Computed values

compound  symmetry  case  functional  remark  quadrupole coupling eQVzz/h of ²⁷Al [MHz]  net spin on the atom (in its Voronoi cell) [electrons]
wurtzite aluminium nitride  -  zinc-for-aluminum substitution complexed with a vacancy on the aluminum sublattice, charge -1, spin 3/2, about Cs symmetry, nucleus: Al with 4 N at 1.86 to 1.89 Å, 5.02 Å from the atom with the most spin, mean of 2 alike  r2SCAN on HSE06 geometries  -  -2.83  -0.002
θ-aluminum(III) oxide  C2/m  gallium-for-aluminum substitution complexed with a vacancy on the oxygen sublattice, charge +1, spin 1/2, on the Al site with 4 O at a mean 1.77 Å and the O site with 3 Al at a mean 1.83 Å, about Cs symmetry, nucleus: Al with 5 O at 1.83 to 1.96 Å, 3.36 Å from the atom with the most spin, mean of 2 alike  PBEsol on HSE06 geometries  this charge is never the stable one  8.07  0.075